Calculated properties

We ran MACE-MPA-0 (machine-learned potential) on antimony incorporated on the molybdenum sublattice ($\mathrm{Sb_{Mo}}$) in niobium molybdenum nitride (NbMoN$_2$) in P$\bar{6}$m2 (1 of 9 replaced) and found that its energy of substitution is 4.67 eV.
When fluorine incorporated on the oxygen sublattice ($\mathrm{F_{O}}$) in ilmenite-type lithium metaarsenate (1 of 24 replaced) is calculated with DFT (PBEsol) (remark: doubtful), the energy of substitution is 0.61 eV.